## polar Pca2₁ phase of Hf0.5Zr0.5O2 with 6.25 cat.% Si, (111) film at -2% biaxial strain, one quasi-random Hf15Zr15Si2O64 cell
r2SCAN+rVV10 results
mean Born effective charge of Si: 4.38 e
mean Born effective charge of Hf: 5.22 e
mean Born effective charge of Zr: 5.30 e
mean Born effective charge of O: -2.60 e